- Pd3Zn2Al2 in R-3m, (0001) surface, 20.4 Å film: DFT (r2SCAN) ⟨dNN⟩ 2.535 angstrom, film thickness (nucleus to nucleus) 18.80 angstrom, minimum interatomic distance 2.487 angstrom
- VGaO3(110) surface in Cmcm, 9.0 Å thick film: DFT (r2SCAN) (remark: not the ground state; doubtful: the cell's symmetry or starting geometry may have kept it from a lower structure) net magnetization 0.27 μB/atom
- ordered Cd0.5Hg0.5Te, copper incorporated on the mercury sublattice in a sheet, sublattice concentration 1/8: DFT (r2SCAN) length of lattice vector a 6.345 angstrom, vertical distance between the top and bottom atoms 3.897 angstrom, average distance from the impurity site to the 2 nearest atoms 2.558 angstrom, areal strain based on area per atom -2.486 %
- Co4Cu(100) surface in I4/m, 8.2 Å thick film: hybrid DFT (HSE06) (remark: doubtful: the cells may be in different spin or electronic states, so their differences needn't come from the stated change) net magnetization 1.55 μB/atom